Calculated properties

formula, space group, system, theory, density of states within about 0.4 eV of the Fermi energy [states/eV per atom]
TiMo3S7Se, "Pm, monoclinic", "chlorine-for-sulfur substitution (Cl(S)) (site 6 of 7), sublattice concentration 1/28", vdW-DF2, 0.316